Calculated properties

formula; system; functional; remark; result
clean Si(001)-2×1 with rebonded SB steps; reaction Si3H8(g) → SiH(SiH3)2* + H* (dissociative adsorption) at the two atoms of the upper terrace's last dimer (bare Si and bare Si), 4.73 nm² cell; RPBE//r2SCAN+rVV10; "not checked against measurements; the steps were kept buckled, though a level form with spins is lower in some methods"; "E_ads of the unreacted molecule (negative = bound) 0.18 eV; reaction energy from separated reactants to product -1.57 eV"
α-quartz SiO2(0001) with 9.7 geminal silanols per nm²; etch step (*O)2SiF2 + CF4(g) → (*O)SiF3 + *OCF3 (CF4 breaking the Si-O back bond), 1.44 nm² cell; HSE06-D3(BJ)//r2SCAN+rVV10 with a CCSD(T) cluster correction; not checked against measurements; "adsorption energy ΔE_ads of the unreacted species (more negative = more strongly bound) -0.13 eV; product energy relative to the separated reactants 2.01 eV"